reaction Mo(C6H6)2* → Mo(cyclo[CCHCHCHCHCH])(C6H6)* + H* on Si-terminated hexagonal MoSi2(10-11) | harmonic transition-state theory on r2SCAN+rVV10//rev-vdW-DF2 (remark: the same calculation in rev-vdW-DF2 missed its lab check on barriers) | log10 of the forward rate constant in s⁻¹ (200 °C): 0.6 | log10 of the forward rate constant in s⁻¹ (300 °C): 2.6 | log10 of the forward rate constant in s⁻¹ (400 °C): 4.0 | log10 of the backward rate constant in s⁻¹ (300 °C, per site at unit coverages): -14.6 | log10 of the reaction probability per collision from the gas (300 °C): -2.3
gaseous PH(OH), name: hydrido(hydroxo)phosphorus | ωB97X-D3(BJ) | Hirshfeld charge on the P atom: 0.08 e | Hirshfeld charge on the lone H on the central P: -0.01 e | Hirshfeld charge on the hydroxo ligand: -0.07 e | Hirshfeld spin population on the P atom: 0.82 | Hirshfeld spin population on the lone H on the central P: 0.03 | Hirshfeld spin population on the hydroxo ligand: 0.14
a-HfO₂ slab with 6.7 surface OH per nm², trimethylaluminium adsorbed, 1.19 nm² surface unit cell | transition-state theory on HSE06-D3(BJ)//r2SCAN+rVV10 (remark: not checked against measurements; one patch of a glass that a learned potential made) | Arrhenius activation energy of molecular desorption (250 °C): 1.73 eV | log10 of the rate constant of molecular desorption in s⁻¹ (150 °C): -1.4 | log10 of the rate constant of molecular desorption in s⁻¹ (250 °C): 2.5 | log10 of the rate constant of molecular desorption in s⁻¹ (350 °C): 5.2 | log10 of the rate constant of molecular desorption in s⁻¹ (450 °C): 7.1
AbA BcB-stacked MoSe₂ bilayer at 0° twist, at 4 GPa vertical pressure, sites listed from the bottom up, capitals for anions | HSE06-D3(BJ) on r2SCAN+rVV10 geometries (remark: not checked against measurements) | electrostatic potential step (vacuum above minus below): -94.1 mV